Calculations on bismuth oxyselenide (Bi$_{2}$O$_{2}$Se) (space group No. 139) (+1% uniaxial deformation along [100], cell otherwise fixed) with DFT-PBEsol yield a calculated band gap of 0.34 eV.

With DFT-r2SCAN, we obtain for tetragonal Nb$_{4}$N$_{3}$ a volume per atom of 11.9 Å³/atom.